Within LAK on r2SCAN geometries, a Zn atom (neighbours O at 1.89, 1.93, 2.03, 2.13 and 2.34 Å; nearest metal Ga at 2.86 Å; 4.34 Å from the defect) at interstitial H (charge 0; as H on metal; nearest metals Ga at 1.9 Å, Zn at 2.6 Å, Ga at 2.7 Å, Ga at 2.8 Å and In at 2.9 Å) in amorphous In-Ga-Zn-O (In:Ga:Zn = 2:1:1) (remark: a learned potential made the glass; the isotropic part lacks core polarization; this form is never the stable one in HSE06) is found to have an isotropic value of the ⁶⁷Zn hyperfine A tensor of -6.6 MHz, a ⁶⁷Zn hyperfine principal value (smallest in magnitude) of -5.4 MHz, a principal ⁶⁷Zn hyperfine coupling constant of intermediate magnitude of -6.0 MHz and a largest-magnitude ⁶⁷Zn A-tensor principal component of -8.4 MHz.

Within HSE06, a Cu-for-Zn substitution next to an O vacancy in wurtzite ZnO (P6_3mc, No. 186) (charge +2, spin 1/2, about Cs symmetry, nucleus: O with 1 Cu at 1.89 Å and 3 Zn at 1.99 to 2.02 Å, 1.89 Å from the atom with the most spin) is found to have an isotropic ¹⁷O HFCC of -43.6 MHz, an anisotropic ¹⁷O hyperfine coupling constant b (A∥ = a + 2b) of -19.1 MHz, a CQ(¹⁷O) of -2.63 MHz, a quadrupole asymmetry parameter of 0.23, a Voronoi atomic spin population ρ of 0.109 electrons and a s-orbital spin population in the atom's PAW sphere of 0.006 electrons.

ligand substitution in aqueous medium ([TaO(OH)3(H2O)2] + C3H6O3 ⇄ [Ta(C3H4O3)(OH)3(H2O)] + 2 H2O) (ligand, in any protonation state: L-lactate) was studied in LC-ωPBE-D3(BJ)/SMD//B3LYP-D4 with no outer waters (remark: not checked against measurements, and ωB97M-V/SMD's mean absolute error on binding constants is 8.1 log units), where its base-10 logarithm of the equilibrium constant at 25 °C equals 10.9.

Within HSE06 at r2SCAN's lattice, H in an interstitial position next to N in an interstitial position in 4H-SiC (4H polytype, charge +1, Cs symmetry, local vibrational mode: the highest of 5, mainly a stretch of C-H) is found to have a vibrational frequency in the harmonic approximation of 3006 cm^-1.

An O atom (bonded to 2 In, 1 Ga and 1 Zn at 1.92 to 2.18 Å) in a-InGaZnO4 (low density, 5.53 g/cc) (quenched structure 2, no defects) was studied in r2SCAN (remark: such values missed their lab check; a learned potential made the glass), where its nuclear quadrupole coupling constant C_Q of ¹⁷O equals -2.43 MHz and its η (EFG) equals 0.67.

Ti on Hf's site in monoclinic HfO2 (P21/c) (charge +1, spin 1/2, about C1 symmetry, nucleus: Ti with 7 O at 1.88 to 2.24 Å, part of the defect, 2.07 Å from the atom with the most spin) was studied in DD-PBE0 on HSE06 geometries (remark: transition-metal guests' couplings missed their lab check; much of the isotropic part may be the PAW potential's error; the orbital term is left out, and may be large), where its A_iso(⁴⁷Ti) equals 3.11 MHz.

Within r2SCAN, monoclinic (P21/c) ZrO2 with Al on 6.25% and Ce on 3.12% of cation sites and compensating vacancies on 1.56% of O sites (fully relaxed, single Zr29Al2CeO63 SQS) is found to have a mean static dielectric constant at fixed strain of 20.7, a lowest principal clamped static permittivity ε^S of 17.8, an intermediate principal component of the static permittivity tensor (clamped) of 22.0 and a highest principal component of the static clamped-strain permittivity of 22.4.

An In atom (bonded to 6 O; 3.26 Å from the defect) at interstitial H (charge -1; as H on metal; nearest metals In at 1.8 Å, In at 2.0 Å, In at 2.5 Å, In at 3.3 Å and In at 3.7 Å) in amorphous In2O3 was studied in r2SCAN (remark: such values missed their lab check, which had only other elements; a learned potential made the glass; usually not the lowest form at this charge), where its C_Q (e²qQ/h) of ¹¹⁵In equals -236 MHz and its η (EFG) equals 0.88.